Computed values

Formula & System & Theory & Energy relative to the unstrained structure [meV atom⁻¹] & Mean in-plane stress (σxx + σyy)/2 (negative in compression) [N/m] \\
\hline
Tl2O & 2D sheet, isotropic in-plane strain of +1.5% & DFT-PBE & 1.977 & 0.547 \\